Calculated properties

La1 Se6 Y3 in Fdd2 by PBEsol => bulk elastic modulus 40 GPa
InGaAl2Sb3As in Cm by BEEF-vdW => bulk elastic modulus 46 GPa